First-principles data

Calculations on Sc2S3 (space group P-3m1, #164) with PBEsol on HSE06 bands + SOC yield an isotropically averaged electron mobility μe at room temperature of 50.61 cm² V⁻¹ s⁻¹, a basal-plane component of the electron mobility tensor at room temperature of 51.62 cm² V⁻¹ s⁻¹, an electron mobility (∥ c, 300 K) of 48.59 cm² V⁻¹ s⁻¹, a one-third of the trace of the hole mobility tensor at room temperature of 26.66 cm² V⁻¹ s⁻¹, a hole mobility in the ab plane at room temperature of 17.31 cm² V⁻¹ s⁻¹ and a hole mobility μh along [001] at room temperature of 45.38 cm² V⁻¹ s⁻¹.

Calculations on PNO (space group I2_12_12_1, #24) (+2% biaxial strain in the (010) plane, other dimensions held) with PET-MAD-S 1.6 (machine-learned potential) (remark: without LO-TO splitting) yield a highest-frequency Γ mode without LO–TO splitting of 1262 1/cm.

Calculations on Ta2CO (space group P3m1, #156) with PBEsol (remark: doubtful) yield a ρ(300 K) of 81.8 μΩ·cm.

With AM05, we obtain for V4NiGa (space group Cmmm) (remark: doubtful: it includes the strain energy of another functional's geometry) a formation enthalpy of -0.08 eV/atom.